First-principles data

HSE06 (partly with r2SCAN force constants) + T-matrix and Boltzmann transport run on diamond cubic Si [Fd-3m, No. 227], Cl in an interstitial position (Cl_i), charge state +1, free-carrier scattering neglected, defect concentration 1 × 10²⁰ cm⁻³ (remark: the same calculation in r2SCAN missed its lab check on dopants that give free carriers; from a small supercell, whose images affect the defect strongly; rough, as an atom is too loosely held to be harmonic) finished: mean phonon-defect scattering rate (1 THz) = 0.098 ns⁻¹, mean phonon-defect scattering rate (1.5 THz) = 67 ns⁻¹, mean phonon-defect scattering rate (2 THz) = 1.4 ns⁻¹, mean phonon-defect scattering rate (3 THz) = 25 ns⁻¹, mean phonon-defect scattering rate (4 THz) = 89 ns⁻¹, mean phonon-defect scattering rate (6 THz) = 75 ns⁻¹
PBEsol (partly with r2SCAN force constants) + T-matrix and Boltzmann transport run on β-Ga2O3, vacancy on O's site, tetracoordinated oxygen site, charge-neutral, 1×10²⁶ defects/m³ (remark: the same calculation in r2SCAN missed its lab check; a lower structure may have been missed; this charge state may not be the stable one) finished: mean phonon-defect scattering rate (1.5 THz) = 8.1 ns⁻¹, mean phonon-defect scattering rate (2 THz) = 78 ns⁻¹, mean phonon-defect scattering rate (3 THz) = 91 ns⁻¹, mean phonon-defect scattering rate (4 THz) = 64 ns⁻¹, mean phonon-defect scattering rate (6 THz) = 44 ns⁻¹
PBEsol (partly with r2SCAN force constants) + T-matrix and Boltzmann transport run on 3C-GaP, Al on the Ga site (Al_Ga), with 1 × 10²⁰ cm⁻³ of charge-neutral defects (remark: the same calculation in r2SCAN missed its lab check) finished: mean phonon-defect scattering rate (0.5 THz) = 0.0042 ns⁻¹, mean phonon-defect scattering rate (1 THz) = 0.072 ns⁻¹, mean phonon-defect scattering rate (1.5 THz) = 0.41 ns⁻¹, mean phonon-defect scattering rate (2 THz) = 1.7 ns⁻¹, mean phonon-defect scattering rate (3 THz) = 23 ns⁻¹
r2SCAN + T-matrix and Boltzmann transport run on 4H-SiC, Be on the C site (Be_C), 1×10²⁰ cm⁻³ defects of charge -2 on quasi-cubic C sites of the 4H lattice, ignoring scattering by free carriers (remark: this method missed its lab check on dopants that give free carriers; the defect's scattering is probably a little low; the change in the bonds probably reaches beyond the atoms calculated) finished: mean phonon-defect scattering rate (2 THz) = 0.14 ns⁻¹, mean phonon-defect scattering rate (3 THz) = 0.69 ns⁻¹, mean phonon-defect scattering rate (4 THz) = 2.3 ns⁻¹, mean phonon-defect scattering rate (6 THz) = 18 ns⁻¹, mean phonon-defect scattering rate (8 THz) = 120 ns⁻¹, mean phonon-defect scattering rate (12 THz) = 110 ns⁻¹
r2SCAN + T-matrix and Boltzmann transport run on cubic C [Fd-3m, No. 227], substitutional Sc dopant (Sc_C), charge state +1, free-carrier scattering neglected, defect concentration 1 × 10²⁰ cm⁻³ (remark: this method missed its lab check on dopants that give free carriers; rough, as its electronic state depends on the k-points) finished: mean phonon-defect scattering rate (4 THz) = 260 ns⁻¹, mean phonon-defect scattering rate (6 THz) = 14 ns⁻¹, mean phonon-defect scattering rate (8 THz) = 260 ns⁻¹, mean phonon-defect scattering rate (12 THz) = 120 ns⁻¹, mean phonon-defect scattering rate (16 THz) = 170 ns⁻¹, mean phonon-defect scattering rate (24 THz) = 150 ns⁻¹
HSE06 (partly with r2SCAN force constants) + T-matrix and Boltzmann transport run on zinc-blende GeSi, Pb on the Ge site (Pb_Ge), ordered structure, neutral charge state, defect concentration 1×10²⁰ cm⁻³ (remark: the same calculation in r2SCAN missed its lab check; the real, disordered material conducts heat much less well) finished: mean phonon-defect scattering rate (0.5 THz) = 0.038 ns⁻¹, mean phonon-defect scattering rate (1 THz) = 0.98 ns⁻¹, mean phonon-defect scattering rate (1.5 THz) = 17 ns⁻¹, mean phonon-defect scattering rate (2 THz) = 290 ns⁻¹, mean phonon-defect scattering rate (3 THz) = 54 ns⁻¹, mean phonon-defect scattering rate (4 THz) = 53 ns⁻¹
HSE06 (partly with r2SCAN force constants) + T-matrix and Boltzmann transport run on GaSb-I, Mg on the Ga site (Mg_Ga), charge state -1, free-carrier scattering neglected, defect concentration 1 × 10²⁰ cm⁻³ (remark: the same calculation in r2SCAN missed its lab check on dopants that give free carriers; the defect's scattering is probably a little low) finished: mean phonon-defect scattering rate (0.5 THz) = 0.067 ns⁻¹, mean phonon-defect scattering rate (1 THz) = 1.6 ns⁻¹, mean phonon-defect scattering rate (1.5 THz) = 29 ns⁻¹, mean phonon-defect scattering rate (2 THz) = 34 ns⁻¹, mean phonon-defect scattering rate (3 THz) = 4.9 ns⁻¹
r2SCAN + T-matrix and Boltzmann transport run on zinc-blende GaAs, Fe in an interstitial position (Fe_i), 1×10^20 uncharged defects per cm³, each with 2 unpaired electrons (remark: this method missed its lab check; leaves out scattering by the defect's spin or reorientation) finished: mean phonon-defect scattering rate (0.5 THz) = 0.033 ns⁻¹, mean phonon-defect scattering rate (1 THz) = 0.70 ns⁻¹, mean phonon-defect scattering rate (1.5 THz) = 6.8 ns⁻¹, mean phonon-defect scattering rate (2 THz) = 51 ns⁻¹, mean phonon-defect scattering rate (3 THz) = 44 ns⁻¹, mean phonon-defect scattering rate (4 THz) = 11 ns⁻¹
PBEsol (partly with r2SCAN force constants) + T-matrix and Boltzmann transport run on wurtzite GaN, Br on the N site (Br_N), charge state +2, free-carrier scattering neglected, defect concentration 1 × 10²⁰ cm⁻³ (remark: the same calculation in r2SCAN missed its lab check on dopants that give free carriers; the defect's scattering is probably a little low) finished: mean phonon-defect scattering rate (1 THz) = 0.12 ns⁻¹, mean phonon-defect scattering rate (1.5 THz) = 0.85 ns⁻¹, mean phonon-defect scattering rate (2 THz) = 5.1 ns⁻¹, mean phonon-defect scattering rate (3 THz) = 160 ns⁻¹, mean phonon-defect scattering rate (4 THz) = 73 ns⁻¹, mean phonon-defect scattering rate (6 THz) = 87 ns⁻¹
HSE06 (partly with r2SCAN force constants) + T-matrix and Boltzmann transport run on rhombohedral ZnInGaO4 [R3m, No. 160], W on the In site (W_In), ordered approximant, net defect charge +3 e, 1×10²⁶ defects/m³, e-ph scattering omitted (remark: the same calculation in r2SCAN missed its lab check on dopants that give free carriers; the defect's scattering is probably a little low; the change in the bonds probably reaches beyond the atoms calculated; the real, disordered material conducts heat much less well) finished: mean phonon-defect scattering rate (0.5 THz) = 0.15 ns⁻¹, mean phonon-defect scattering rate (1 THz) = 2.5 ns⁻¹, mean phonon-defect scattering rate (1.5 THz) = 120 ns⁻¹, mean phonon-defect scattering rate (2 THz) = 180 ns⁻¹, mean phonon-defect scattering rate (3 THz) = 93 ns⁻¹, mean phonon-defect scattering rate (4 THz) = 140 ns⁻¹
r2SCAN + T-matrix and Boltzmann transport run on zinc-blende BAs, N in an interstitial position (N_i), charge state -1, free-carrier scattering neglected, defect concentration 1 × 10²⁰ cm⁻³ (remark: this method missed its lab check on dopants that give free carriers; rough, as an atom is too loosely held to be harmonic) finished: mean phonon-defect scattering rate (1.5 THz) = 0.53 ns⁻¹, mean phonon-defect scattering rate (2 THz) = 2.4 ns⁻¹, mean phonon-defect scattering rate (3 THz) = 3.4 ns⁻¹, mean phonon-defect scattering rate (4 THz) = 27 ns⁻¹, mean phonon-defect scattering rate (6 THz) = 46 ns⁻¹, mean phonon-defect scattering rate (8 THz) = 36 ns⁻¹
PBEsol (partly with r2SCAN force constants) + T-matrix and Boltzmann transport run on zinc-blende AlP [F-43m], vacancy on P's site, charge +3, no free-carrier scattering, 1e20 defects/cm³ (remark: the same calculation in r2SCAN missed its lab check on dopants that give free carriers; the defect's scattering is probably a little low; a lower structure may have been missed; this charge state may not be the stable one) finished: mean phonon-defect scattering rate (1 THz) = 1.1 ns⁻¹, mean phonon-defect scattering rate (1.5 THz) = 6.5 ns⁻¹, mean phonon-defect scattering rate (2 THz) = 26 ns⁻¹, mean phonon-defect scattering rate (3 THz) = 200 ns⁻¹, mean phonon-defect scattering rate (4 THz) = 170 ns⁻¹, mean phonon-defect scattering rate (6 THz) = 140 ns⁻¹
r2SCAN + T-matrix and Boltzmann transport run on wurtzite ZnO, Na on the Zn site (Na_Zn), charge state -1, free-carrier scattering neglected, defect concentration 1 × 10²⁰ cm⁻³ (remark: this method missed its lab check on dopants that give free carriers; the defect's scattering is probably a little low) finished: mean phonon-defect scattering rate (1.5 THz) = 2.0 ns⁻¹, mean phonon-defect scattering rate (2 THz) = 5.8 ns⁻¹, mean phonon-defect scattering rate (3 THz) = 23 ns⁻¹, mean phonon-defect scattering rate (4 THz) = 24 ns⁻¹
HSE06 (partly with r2SCAN force constants) + T-matrix and Boltzmann transport run on c-In2O3, As on the In site (As_In), In(S6) site, q = +2, without phonon-carrier scattering, n_def = 1e20 cm⁻³ (remark: the same calculation in r2SCAN missed its lab check on dopants that give free carriers; the defect's scattering is probably a little low) finished: mean phonon-defect scattering rate (0.5 THz) = 0.013 ns⁻¹, mean phonon-defect scattering rate (1 THz) = 0.21 ns⁻¹, mean phonon-defect scattering rate (1.5 THz) = 1.1 ns⁻¹, mean phonon-defect scattering rate (2 THz) = 3.9 ns⁻¹, mean phonon-defect scattering rate (3 THz) = 38 ns⁻¹, mean phonon-defect scattering rate (4 THz) = 87 ns⁻¹
r2SCAN + T-matrix and Boltzmann transport run on α-Al2O3 [R-3c], Ca on Al's site, charge -1, no free-carrier scattering, 1e20 defects/cm³ (remark: this method missed its lab check on dopants that give free carriers; the defect's scattering is probably a little low) finished: mean phonon-defect scattering rate (2 THz) = 0.53 ns⁻¹, mean phonon-defect scattering rate (3 THz) = 3.4 ns⁻¹, mean phonon-defect scattering rate (4 THz) = 18 ns⁻¹, mean phonon-defect scattering rate (6 THz) = 150 ns⁻¹, mean phonon-defect scattering rate (8 THz) = 120 ns⁻¹, mean phonon-defect scattering rate (12 THz) = 160 ns⁻¹
r2SCAN + T-matrix and Boltzmann transport run on ZB InP, Ta on the In site (Ta_In), charge state +2, free-carrier scattering neglected, defect concentration 1 × 10²⁰ cm⁻³ (remark: this method missed its lab check on dopants that give free carriers; the defect's scattering is probably a little low) finished: mean phonon-defect scattering rate (0.5 THz) = 0.061 ns⁻¹, mean phonon-defect scattering rate (1 THz) = 1.8 ns⁻¹, mean phonon-defect scattering rate (1.5 THz) = 23 ns⁻¹, mean phonon-defect scattering rate (2 THz) = 48 ns⁻¹, mean phonon-defect scattering rate (3 THz) = 31 ns⁻¹